We ran LDA on neutral antisite Ni on the Cu sublattice (next to 8 Cu and 2 Ni) in Cu$_{11}$NiLa (space group P$\bar{1}$) (26-site supercell, all Δμ = 0 relative to the elemental phases) (remark: doubtful: it includes the strain energy of another functional's geometry) and found that its ΔE$_f$ is 0.0 eV.
We ran HSE06 on a neutral Sc monovacancy (16-fold site) in Zn$_2$Cu$_7$Sc$_3$ (space group C2/m) (36-site supercell, all Δμ = 0 relative to the elemental phases) (remark: doubtful: it includes the strain energy of another functional's geometry) and found that its ΔE$_f$ is 2.1 eV.
We ran PET-OMat-S (machine-learned potential) on a neutral Cu monovacancy in BiSnCuCo (space group P3m1) (36-site supercell, all Δμ = 0 relative to the elemental phases) and found that its ΔE$_f$ is 0.5 eV.
When a neutral Tl monovacancy in orthorhombic thallium monobromide (in the bromine-rich limit, using a cell of 24 atoms) is calculated with LDA (remark: doubtful: it includes the strain energy of another functional's geometry), the ΔE$_f$ is 0.2 eV.
We ran GGA-PBEsol on a neutral Ag monovacancy (site 1 of 2) in SnAg$_2$SbTe$_4$ (space group P2/m) (32-site supercell, all Δμ = 0 relative to the elemental phases) and found that its ΔE$_f$ is 0.2 eV.
When a neutral Ga monovacancy (next to 1 Ga and 2 Si) in Ga$_4$Ba$_3$Si$_2$ (space group C2/m) (27-site supercell, all Δμ = 0 relative to the elemental phases) is calculated with r²SCAN, the ΔE$_f$ is 1.9 eV.
When a neutral native C interstitial in ordered HfTa$_{0.5}$Nb$_{0.5}$C$_2$ (space group R$\bar{3}$m) (32-site supercell, all Δμ = 0 relative to the elemental phases) is calculated with BEEF-vdW (remark: doubtful: it includes the strain energy of another functional's geometry), the ΔE$_f$ is 4.6 eV.
We ran GGA-PBEsol on a neutral Al monovacancy in Al$_4$Au$_4$Ba$_3$ (space group I$\bar{4}$2m) (33-site supercell, all Δμ = 0 relative to the elemental phases) and found that its ΔE$_f$ is 0.9 eV.